Calculated properties

Task: estimate the r²SCAN+rVV10 result for C12H6N4O2S2 (P21/c, #14).
Answer: calculated Eg 2.12 eV

Q: What does HSE06 give for KTl5Cl6 (C2/m, #12)?
A: The calculated Eg is 3.50 eV.

Q: What does HSE06 give for TiNb2Se2S4 (R3m, #160)?
A: The calculated Eg is 0.00 eV.

Q: What does HSE06 give for Li4BiMnO6 (C2, #5)?
A: The calculated Eg is 2.17 eV.